Relaxed structures from a DFT study of As on N's site at the threading edge (a-type) dislocation in AlN (P63mc)

They can include metastable forms and reference structures, such as a clean host or a free molecule. Learned potentials proposed many of the starting structures, and made any amorphous part.

The defect in the dipole's cell (Al340AsN339, charge +1, net moment 1 μB), relaxed in r2SCAN:
680
Lattice="26.4386 0 -0.0002 1.6211 26.9622 -0.0001 0 0 9.9566" pbc="T T T"
As 23.656 21.007 1.631
N 8.992 9.049 1.819
N 20.87 19.101 1.843
N 23.65 19.053 1.785
N 22.174 0.12 1.911
N 18.894 0.172 1.908
N 25.485 0.237 1.905
N 2.375 0.426 1.901
N 15.571 0.372 1.903
N 5.69 0.603 1.9
N 12.255 0.576 1.901
N 8.973 0.673 1.901
N 20.562 2.802 1.901
N 23.793 2.813 1.902
N 0.629 2.927 1.9
N 17.317 2.892 1.902
N 3.947 3.103 1.9
N 14.012 3.077 1.901
N 7.308 3.308 1.902
N 10.657 3.3 1.902
N 19.01 5.511 1.895
N 22.183 5.473 1.895
N 25.365 5.515 1.895
N 2.153 5.64 1.899
N 15.805 5.631 1.899
N 5.452 5.854 1.906
N 12.518 5.85 1.906
N 8.986 6.239 1.933
N 20.664 8.191 1.885
N 23.722 8.186 1.885
N 17.626 8.283 1.884
N 26.774 8.272 1.885
N 3.339 8.45 1.88
N 14.637 8.457 1.88
N 6.219 8.734 1.855
N 11.765 8.739 1.855
N 22.2 10.899 1.876
N 25.181 10.947 1.877
N 19.225 10.967 1.877
N 1.693 11.108 1.877
N 16.283 11.133 1.876
N 4.6 11.349 1.87
N 13.383 11.366 1.87
N 7.494 11.602 1.855
N 10.489 11.607 1.855
N 20.738 13.647 1.869
N 23.679 13.624 1.869
N 17.815 13.812 1.873
N 26.604 13.771 1.874
N 3.077 13.996 1.875
N 14.908 14.031 1.874
N 6 14.214 1.869
N 11.984 14.228 1.868
N 8.992 14.292 1.866
N 22.226 16.319 1.86
N 25.105 16.422 1.866
N 19.326 16.472 1.864
N 1.567 16.645 1.876
N 16.425 16.707 1.875
N 4.498 16.856 1.876
N 13.485 16.884 1.874
N 7.487 16.965 1.874
N 10.496 16.973 1.873
N 26.45 19.273 1.877
N 18.007 19.373 1.872
N 2.934 19.492 1.878
N 15.046 19.541 1.878
N 5.942 19.621 1.88
N 12.032 19.643 1.879
N 8.987 19.671 1.88
N 19.964 21.938 1.873
N 27.499 22.041 1.893
N 16.816 22.142 1.888
N 4.246 22.219 1.889
N 7.401 22.315 1.888
N 10.545 22.335 1.888
N 13.681 22.274 1.888
N 22.143 24.379 1.934
N 25.5 24.473 1.93
N 18.722 24.636 1.906
N 2.441 24.721 1.9
N 15.424 24.84 1.898
N 5.727 24.891 1.897
N 8.965 24.978 1.895
N 12.185 24.961 1.896
Al 18.92 1.996 2.48
Al 22.176 1.952 2.482
Al 25.455 2.051 2.48
Al 2.327 2.221 2.48
Al 15.624 2.171 2.48
Al 5.66 2.405 2.478
Al 12.298 2.379 2.479
Al 8.98 2.486 2.478
Al 20.586 4.612 2.48
Al 23.781 4.622 2.48
Al 0.567 4.725 2.48
Al 17.38 4.697 2.48
Al 3.843 4.89 2.482
Al 14.12 4.869 2.482
Al 7.207 5.096 2.501
Al 10.764 5.09 2.501
Al 19.113 7.313 2.481
Al 22.191 7.274 2.481
Al 25.276 7.315 2.482
Al 1.907 7.432 2.484
Al 16.061 7.428 2.483
Al 4.91 7.618 2.485
Al 13.07 7.616 2.484
Al 7.738 7.921 2.491
Al 10.248 7.924 2.491
Al 20.692 9.985 2.479
Al 23.704 9.979 2.48
Al 17.701 10.081 2.479
Al 26.706 10.066 2.48
Al 3.228 10.245 2.478
Al 14.753 10.258 2.477
Al 6.132 10.506 2.473
Al 11.855 10.514 2.473
Al 8.994 10.745 2.471
Al 22.201 12.678 2.477
Al 25.18 12.727 2.478
Al 19.229 12.754 2.476
Al 1.688 12.897 2.477
Al 16.296 12.93 2.474
Al 4.604 13.131 2.475
Al 13.387 13.154 2.473
Al 7.515 13.349 2.476
Al 10.474 13.355 2.476
Al 20.728 15.417 2.474
Al 23.689 15.384 2.481
Al 26.622 15.546 2.479
Al 17.808 15.6 2.473
Al 3.095 15.778 2.477
Al 14.902 15.824 2.474
Al 6.023 15.983 2.478
Al 11.969 16 2.476
Al 8.995 16.059 2.477
Al 22.22 18.057 2.486
Al 19.355 18.248 2.466
Al 25.115 18.166 2.497
Al 1.548 18.42 2.48
Al 16.471 18.501 2.474
Al 4.479 18.635 2.479
Al 7.48 18.743 2.477
Al 13.511 18.667 2.475
Al 10.504 18.752 2.476
Al 21.239 20.78 2.548
Al 18.295 21.145 2.47
Al 2.737 21.263 2.469
Al 15.203 21.323 2.472
Al 5.858 21.401 2.474
Al 12.095 21.427 2.474
Al 8.98 21.454 2.474
Al 20.298 23.688 2.485
Al 27.297 23.816 2.483
Al 17.004 23.92 2.475
Al 4.139 24 2.476
Al 7.37 24.102 2.475
Al 10.57 24.124 2.475
Al 13.77 24.061 2.474
Al 22.13 26.264 2.481
Al 25.486 26.342 2.476
Al 18.797 26.43 2.482
Al 2.383 26.513 2.48
Al 15.486 26.633 2.477
Al 5.693 26.683 2.477
Al 8.966 26.776 2.476
Al 12.214 26.76 2.476
Al 26.13 20.969 2.551
Al 23.841 23.813 2.608
N 7.706 7.83 4.342
N 10.279 7.83 4.343
N 8.994 10.715 4.327
N 10.466 13.334 4.35
N 22.25 18.019 4.332
N 19.35 18.216 4.342
N 18.926 2.002 4.392
N 22.178 1.957 4.394
N 25.455 2.073 4.387
N 15.627 2.193 4.391
N 2.326 2.25 4.388
N 5.662 2.431 4.392
N 12.296 2.404 4.393
N 8.98 2.508 4.393
N 20.589 4.617 4.385
N 23.781 4.631 4.384
N 0.563 4.742 4.383
N 17.387 4.705 4.385
N 3.837 4.912 4.387
N 14.127 4.887 4.389
N 7.22 5.128 4.394
N 10.75 5.121 4.395
N 19.119 7.307 4.374
N 22.192 7.271 4.374
N 25.272 7.313 4.374
N 1.892 7.426 4.37
N 16.077 7.415 4.371
N 4.878 7.594 4.363
N 13.102 7.589 4.363
N 20.691 9.973 4.367
N 23.706 9.969 4.368
N 17.698 10.064 4.367
N 26.71 10.054 4.367
N 3.232 10.227 4.365
N 14.749 10.235 4.365
N 6.135 10.479 4.353
N 11.851 10.484 4.353
N 19.219 12.734 4.361
N 22.201 12.664 4.362
N 25.191 12.713 4.363
N 1.701 12.882 4.365
N 16.281 12.906 4.363
N 4.617 13.113 4.361
N 13.372 13.13 4.361
N 7.523 13.329 4.35
N 20.721 15.394 4.351
N 23.699 15.365 4.355
N 26.629 15.538 4.362
N 17.792 15.575 4.359
N 3.102 15.767 4.365
N 14.888 15.802 4.364
N 6.029 15.97 4.361
N 8.994 16.046 4.359
N 11.959 15.984 4.36
N 25.07 18.173 4.354
N 1.519 18.426 4.364
N 16.469 18.484 4.366
N 4.47 18.628 4.369
N 7.477 18.737 4.368
N 10.501 18.746 4.367
N 13.508 18.656 4.367
N 21.298 20.766 4.37
N 18.31 21.148 4.38
N 26.034 21.073 4.444
N 2.718 21.272 4.374
N 15.21 21.325 4.379
N 5.85 21.406 4.378
N 12.097 21.43 4.377
N 8.978 21.459 4.377
N 20.333 23.716 4.403
N 17.017 23.939 4.391
N 27.296 23.854 4.391
N 4.132 24.019 4.388
N 7.367 24.118 4.384
N 10.571 24.137 4.383
N 13.775 24.076 4.385
N 22.155 26.231 4.401
N 25.482 26.344 4.385
N 2.38 26.547 4.391
N 18.807 26.453 4.396
N 5.692 26.709 4.389
N 15.489 26.657 4.391
N 8.966 26.797 4.388
N 12.214 26.78 4.389
N 23.909 23.538 4.469
Al 5.442 5.867 4.941
Al 12.53 5.859 4.941
Al 8.989 6.299 4.861
Al 8.993 8.99 4.941
Al 20.871 19.073 4.94
Al 18.885 0.201 4.97
Al 22.179 0.155 4.973
Al 25.503 0.289 4.97
Al 15.564 0.401 4.969
Al 2.387 0.467 4.969
Al 5.696 0.63 4.966
Al 12.252 0.599 4.965
Al 8.974 0.694 4.964
Al 20.561 2.827 4.968
Al 23.797 2.844 4.968
Al 17.313 2.916 4.966
Al 0.636 2.962 4.965
Al 3.951 3.135 4.963
Al 14.01 3.104 4.963
Al 7.31 3.337 4.956
Al 10.656 3.327 4.956
Al 19.012 5.523 4.964
Al 22.183 5.486 4.965
Al 25.364 5.531 4.963
Al 15.813 5.642 4.958
Al 2.146 5.657 4.958
Al 20.665 8.188 4.966
Al 23.722 8.185 4.966
Al 17.628 8.275 4.966
Al 26.772 8.268 4.966
Al 3.334 8.438 4.965
Al 14.642 8.442 4.965
Al 6.224 8.7 4.956
Al 11.761 8.703 4.955
Al 22.199 10.886 4.968
Al 25.187 10.932 4.968
Al 19.217 10.951 4.966
Al 1.704 11.09 4.966
Al 16.272 11.112 4.964
Al 4.614 11.326 4.963
Al 13.37 11.341 4.962
Al 7.508 11.572 4.96
Al 10.479 11.576 4.96
Al 20.726 13.623 4.966
Al 23.684 13.601 4.97
Al 26.619 13.749 4.968
Al 17.798 13.786 4.964
Al 3.095 13.973 4.966
Al 14.89 14.006 4.963
Al 6.017 14.191 4.964
Al 11.97 14.205 4.963
Al 8.994 14.274 4.962
Al 22.216 16.277 4.967
Al 19.31 16.444 4.962
Al 25.109 16.393 4.976
Al 1.577 16.626 4.97
Al 16.411 16.682 4.963
Al 4.512 16.835 4.968
Al 13.474 16.864 4.965
Al 7.493 16.951 4.966
Al 10.493 16.96 4.965
Al 18.015 19.347 4.962
Al 26.414 19.257 4.982
Al 2.927 19.478 4.975
Al 15.048 19.526 4.967
Al 5.943 19.612 4.97
Al 12.032 19.634 4.968
Al 8.988 19.665 4.968
Al 19.999 21.905 4.96
Al 16.822 22.141 4.967
Al 27.552 22.08 4.981
Al 4.254 22.226 4.971
Al 7.405 22.322 4.969
Al 10.547 22.339 4.967
Al 13.684 22.277 4.968
Al 22.076 24.403 4.992
Al 25.599 24.563 4.984
Al 18.714 24.657 4.975
Al 2.469 24.767 4.976
Al 5.737 24.915 4.97
Al 15.422 24.858 4.969
Al 8.97 24.995 4.967
Al 12.185 24.976 4.967
Al 23.587 19.04 5.071
Al 24.324 21.752 5.183
N 6.219 8.735 6.833
N 11.765 8.739 6.833
N 8.992 9.049 6.797
N 4.6 11.35 6.849
N 13.382 11.366 6.848
N 7.495 11.602 6.834
N 10.489 11.607 6.833
N 20.73 13.63 6.846
N 23.68 13.615 6.848
N 6 14.214 6.847
N 11.983 14.228 6.846
N 8.992 14.292 6.844
N 22.206 16.269 6.831
N 25.113 16.408 6.849
N 19.311 16.451 6.844
N 20.829 19.025 6.801
N 26.44 19.276 6.84
N 22.179 0.128 6.892
N 18.9 0.17 6.888
N 25.5 0.268 6.883
N 2.38 0.435 6.879
N 15.573 0.368 6.882
N 5.692 0.605 6.878
N 12.255 0.575 6.88
N 8.973 0.674 6.879
N 20.562 2.805 6.879
N 23.794 2.819 6.88
N 0.634 2.936 6.878
N 17.318 2.891 6.88
N 3.95 3.106 6.878
N 14.013 3.076 6.879
N 7.309 3.308 6.88
N 10.657 3.299 6.881
N 19.009 5.511 6.874
N 22.182 5.474 6.873
N 25.366 5.517 6.874
N 2.155 5.643 6.877
N 15.805 5.63 6.877
N 12.518 5.849 6.885
N 5.453 5.856 6.884
N 8.986 6.24 6.911
N 20.664 8.19 6.863
N 23.723 8.186 6.863
N 17.624 8.281 6.862
N 26.774 8.272 6.863
N 3.34 8.451 6.858
N 14.636 8.456 6.858
N 22.2 10.895 6.854
N 25.182 10.944 6.855
N 19.223 10.961 6.854
N 1.694 11.107 6.855
N 16.282 11.13 6.855
N 17.81 13.804 6.851
N 26.608 13.768 6.853
N 3.077 13.997 6.854
N 14.906 14.03 6.852
N 1.568 16.65 6.856
N 16.42 16.705 6.853
N 4.499 16.856 6.854
N 13.483 16.884 6.852
N 7.487 16.965 6.852
N 10.495 16.974 6.852
N 23.584 19.048 6.885
N 17.999 19.367 6.852
N 2.93 19.495 6.86
N 15.042 19.542 6.855
N 5.942 19.621 6.859
N 12.03 19.644 6.857
N 8.986 19.671 6.858
N 19.984 21.922 6.861
N 16.819 22.141 6.867
N 27.567 22.075 6.861
N 4.257 22.22 6.869
N 7.404 22.316 6.867
N 10.546 22.335 6.866
N 13.682 22.275 6.867
N 22.139 24.384 6.898
N 18.731 24.626 6.888
N 25.588 24.583 6.877
N 2.458 24.739 6.883
N 15.426 24.838 6.877
N 5.731 24.894 6.875
N 8.967 24.979 6.874
N 12.186 24.961 6.874
N 24.417 21.918 7.118
Al 8.994 10.745 7.449
Al 22.225 18.015 7.432
Al 25.061 18.19 7.435
Al 26.123 21.023 7.392
Al 23.937 23.725 7.402
Al 18.923 1.993 7.459
Al 22.175 1.955 7.46
Al 25.461 2.066 7.46
Al 2.329 2.226 7.459
Al 15.626 2.169 7.458
Al 5.661 2.406 7.457
Al 12.299 2.379 7.457
Al 8.981 2.486 7.456
Al 20.585 4.613 7.458
Al 23.781 4.625 7.459
Al 0.57 4.73 7.459
Al 17.381 4.696 7.458
Al 3.845 4.892 7.461
Al 14.12 4.868 7.46
Al 7.208 5.097 7.479
Al 10.765 5.09 7.48
Al 19.112 7.312 7.459
Al 22.191 7.274 7.459
Al 25.277 7.316 7.46
Al 1.908 7.434 7.462
Al 16.06 7.426 7.461
Al 4.911 7.619 7.463
Al 13.07 7.615 7.463
Al 7.738 7.921 7.469
Al 10.248 7.923 7.47
Al 20.691 9.983 7.457
Al 23.704 9.978 7.458
Al 17.699 10.078 7.457
Al 26.707 10.066 7.458
Al 3.229 10.245 7.456
Al 14.752 10.256 7.455
Al 6.132 10.506 7.452
Al 11.855 10.514 7.451
Al 19.224 12.745 7.453
Al 22.2 12.673 7.454
Al 25.183 12.725 7.455
Al 1.69 12.896 7.455
Al 16.291 12.925 7.453
Al 4.604 13.132 7.454
Al 13.385 13.153 7.452
Al 7.516 13.349 7.455
Al 10.474 13.355 7.454
Al 20.716 15.395 7.451
Al 23.689 15.378 7.451
Al 26.623 15.547 7.454
Al 17.796 15.589 7.452
Al 3.095 15.781 7.455
Al 14.897 15.823 7.452
Al 6.023 15.984 7.456
Al 11.967 16 7.454
Al 8.995 16.059 7.455
Al 19.328 18.217 7.453
Al 1.528 18.43 7.458
Al 16.462 18.5 7.452
Al 4.475 18.636 7.456
Al 7.479 18.742 7.455
Al 13.508 18.667 7.454
Al 10.503 18.752 7.454
Al 21.18 20.664 7.483
Al 18.29 21.138 7.452
Al 2.745 21.27 7.458
Al 15.203 21.323 7.451
Al 5.862 21.401 7.454
Al 12.095 21.427 7.452
Al 8.981 21.454 7.453
Al 20.327 23.683 7.466
Al 27.305 23.84 7.46
Al 17.008 23.919 7.455
Al 4.143 24.003 7.455
Al 7.371 24.103 7.454
Al 10.571 24.124 7.453
Al 13.771 24.062 7.453
Al 22.144 26.245 7.463
Al 18.804 26.425 7.459
Al 25.503 26.366 7.467
Al 2.388 26.526 7.46
Al 15.488 26.632 7.456
Al 5.695 26.686 7.456
Al 8.967 26.777 7.454
Al 12.214 26.759 7.454
Al 24.306 21.782 9.12
N 1.892 7.425 9.349
N 16.077 7.415 9.349
N 4.878 7.594 9.341
N 13.102 7.588 9.342
N 7.706 7.83 9.32
N 10.279 7.829 9.321
N 20.69 9.971 9.346
N 23.706 9.968 9.346
N 17.696 10.062 9.346
N 26.711 10.053 9.346
N 3.233 10.226 9.344
N 14.748 10.235 9.344
N 6.136 10.478 9.331
N 11.851 10.483 9.331
N 8.994 10.715 9.305
N 19.215 12.728 9.341
N 22.2 12.66 9.34
N 25.193 12.71 9.342
N 1.704 12.878 9.343
N 16.279 12.905 9.342
N 4.618 13.112 9.34
N 13.372 13.13 9.339
N 7.524 13.329 9.329
N 10.466 13.334 9.328
N 20.709 15.377 9.334
N 23.698 15.358 9.334
N 26.638 15.528 9.341
N 17.79 15.575 9.339
N 3.105 15.766 9.344
N 14.887 15.803 9.342
N 6.03 15.97 9.34
N 8.994 16.047 9.337
N 11.959 15.984 9.338
N 22.198 17.967 9.305
N 25.106 18.148 9.318
N 19.349 18.219 9.333
N 1.521 18.424 9.347
N 16.469 18.484 9.343
N 4.472 18.628 9.347
N 7.477 18.738 9.346
N 10.501 18.746 9.346
N 13.508 18.657 9.346
N 21.339 20.747 9.27
N 26.055 21.025 9.284
N 23.893 23.624 9.349
N 18.925 2.003 9.371
N 22.179 1.959 9.372
N 25.455 2.071 9.37
N 2.325 2.248 9.368
N 15.627 2.192 9.369
N 5.662 2.43 9.371
N 12.296 2.403 9.372
N 8.98 2.507 9.371
N 20.589 4.617 9.363
N 23.781 4.631 9.363
N 0.563 4.741 9.363
N 17.387 4.705 9.364
N 3.837 4.911 9.366
N 14.127 4.886 9.367
N 7.22 5.128 9.373
N 10.75 5.12 9.373
N 19.119 7.306 9.352
N 22.192 7.271 9.353
N 25.272 7.313 9.352
N 18.33 21.145 9.359
N 2.706 21.274 9.369
N 15.217 21.324 9.357
N 5.847 21.407 9.358
N 12.099 21.43 9.355
N 8.977 21.459 9.355
N 20.359 23.712 9.384
N 27.266 23.843 9.383
N 17.023 23.936 9.37
N 4.127 24.018 9.368
N 7.366 24.118 9.363
N 10.571 24.137 9.362
N 13.777 24.076 9.364
N 22.153 26.238 9.387
N 25.482 26.34 9.389
N 2.376 26.541 9.372
N 18.81 26.45 9.373
N 5.691 26.708 9.368
N 15.49 26.655 9.369
N 8.966 26.796 9.367
N 12.214 26.779 9.367
Al 8.989 6.299 9.839
Al 18.888 0.199 9.943
Al 22.176 0.156 9.945
Al 25.498 0.281 9.947
Al 15.566 0.399 9.946
Al 2.383 0.462 9.947
Al 5.695 0.629 9.944
Al 12.252 0.599 9.944
Al 8.974 0.693 9.942
Al 20.56 2.826 9.946
Al 23.797 2.843 9.945
Al 17.313 2.916 9.943
Al 0.635 2.96 9.944
Al 3.951 3.133 9.941
Al 14.011 3.103 9.941
Al 7.31 3.336 9.935
Al 10.656 3.326 9.935
Al 19.012 5.522 9.942
Al 22.183 5.486 9.943
Al 25.364 5.531 9.942
Al 15.813 5.642 9.937
Al 2.146 5.656 9.937
Al 5.442 5.866 9.919
Al 12.53 5.859 9.919
Al 20.664 8.187 9.945
Al 23.722 8.184 9.945
Al 17.627 8.274 9.944
Al 26.772 8.267 9.945
Al 3.335 8.437 9.944
Al 14.642 8.441 9.943
Al 6.224 8.7 9.934
Al 11.761 8.703 9.934
Al 8.993 8.99 9.919
Al 19.216 10.948 9.945
Al 22.199 10.883 9.946
Al 25.188 10.93 9.946
Al 1.705 11.088 9.945
Al 16.272 11.112 9.943
Al 4.614 11.326 9.942
Al 13.37 11.341 9.94
Al 7.508 11.572 9.938
Al 10.479 11.576 9.938
Al 20.722 13.613 9.946
Al 23.685 13.594 9.946
Al 26.622 13.743 9.945
Al 17.797 13.786 9.943
Al 3.096 13.972 9.944
Al 14.89 14.006 9.941
Al 6.018 14.191 9.942
Al 11.97 14.205 9.941
Al 8.994 14.274 9.94
Al 22.205 16.244 9.949
Al 19.308 16.443 9.941
Al 25.12 16.372 9.943
Al 1.581 16.625 9.945
Al 16.41 16.682 9.942
Al 4.513 16.835 9.946
Al 13.474 16.864 9.944
Al 7.493 16.951 9.944
Al 10.493 16.96 9.943
Al 23.587 18.912 9.895
Al 20.873 19.078 9.926
Al 18.012 19.348 9.942
Al 26.421 19.274 9.94
Al 2.929 19.477 9.949
Al 15.048 19.526 9.947
Al 5.943 19.612 9.948
Al 12.032 19.635 9.946
Al 8.988 19.665 9.946
Al 20.036 21.899 9.923
Al 16.833 22.139 9.946
Al 27.499 22.052 9.938
Al 4.246 22.226 9.949
Al 7.403 22.322 9.947
Al 10.548 22.339 9.946
Al 13.687 22.277 9.946
Al 22.13 24.396 9.935
Al 25.534 24.531 9.949
Al 18.725 24.653 9.949
Al 2.453 24.755 9.949
Al 5.733 24.913 9.947
Al 15.425 24.857 9.947
Al 8.969 24.994 9.945
Al 12.186 24.976 9.945
